First-principles data

## Ba3 Ca1 O9 Sb2 [C2/c, No. 15]
r2SCAN meta-GGA results
mean force-constant self-term for Ba: 81 N/m
mean force-constant self-term for Ca: 180 N/m
mean force-constant self-term for Sb: 615 N/m
mean force-constant self-term for O: 184 N/m

## skutterudite EuFe4Sb12
r2SCAN meta-GGA results
mean force-constant self-term for Eu: 44 N/m
mean force-constant self-term for Fe: 182 N/m
mean force-constant self-term for Sb: 119 N/m

## Hf2AlN MAX phase [P63/mmc]
r2SCAN meta-GGA results
mean force-constant self-term for Hf: 250 N/m
mean force-constant self-term for Al: 99 N/m
mean force-constant self-term for N: 218 N/m

## Ag2 O2 Pd1 [Immm, No. 71]
r2SCAN meta-GGA results
mean force-constant self-term for Ag: 78 N/m
mean force-constant self-term for Pd: 315 N/m
mean force-constant self-term for O: 148 N/m

## F2 Fe1 O4 P1 Sr1 [P2_1/c, No. 14]
r2SCAN+U results
mean force-constant self-term for Sr: 83 N/m
mean force-constant self-term for Fe: 300 N/m
mean force-constant self-term for P: 997 N/m
mean force-constant self-term for O: 334 N/m
mean force-constant self-term for F: 117 N/m

## Ca1 Ge1 O5 Zr1 [P-1, No. 2]
r2SCAN meta-GGA results
mean force-constant self-term for Ca: 108 N/m
mean force-constant self-term for Zr: 360 N/m
mean force-constant self-term for Ge: 584 N/m
mean force-constant self-term for O: 231 N/m

## Ca3 Mo1 N4 [Pmn2_1, No. 31]
r2SCAN meta-GGA results
mean force-constant self-term for Ca: 143 N/m
mean force-constant self-term for Mo: 688 N/m
mean force-constant self-term for N: 228 N/m

## Cs2 S2 [Immm, No. 71]
r2SCAN+rVV10 results
mean force-constant self-term for Cs: 32 N/m
mean force-constant self-term for S: 99 N/m

## Ba1 F6 Mg2 [P4/mmm, No. 123]
r2SCAN meta-GGA results
mean force-constant self-term for Ba: 141 N/m
mean force-constant self-term for Mg: 185 N/m
mean force-constant self-term for F: 102 N/m

## F4 Rh1 [P2_1/c, No. 14]
r2SCAN+rVV10 results
mean force-constant self-term for Rh: 663 N/m
mean force-constant self-term for F: 169 N/m

## tarbuttite (Zn2(PO4)(OH))
r2SCAN meta-GGA results
mean force-constant self-term for Zn: 163 N/m
mean force-constant self-term for H: 274 N/m
mean force-constant self-term for P: 992 N/m
mean force-constant self-term for O: 352 N/m

## H4 Mg1 Ni1 Yb1 [P2_13, No. 198]
r2SCAN meta-GGA results
mean force-constant self-term for Yb: 67 N/m
mean force-constant self-term for Mg: 110 N/m
mean force-constant self-term for Ni: 224 N/m
mean force-constant self-term for H: 68 N/m

## Na3CrCl6 [P-31c]
r2SCAN+U results
mean force-constant self-term for Na: 34 N/m
mean force-constant self-term for Cr: 217 N/m
mean force-constant self-term for Cl: 70 N/m

## Cs3 F9 Ga2 [P6_3/mmc, No. 194]
r2SCAN meta-GGA results
mean force-constant self-term for Cs: 37 N/m
mean force-constant self-term for Ga: 376 N/m
mean force-constant self-term for F: 116 N/m

## TaSe3 [P21/m]
r2SCAN+rVV10 results
mean force-constant self-term for Ta: 251 N/m
mean force-constant self-term for Se: 139 N/m

## Cd1 S2 Zn1 [P-4m2, No. 115]
r2SCAN meta-GGA results
mean force-constant self-term for Cd: 103 N/m
mean force-constant self-term for Zn: 99 N/m
mean force-constant self-term for S: 139 N/m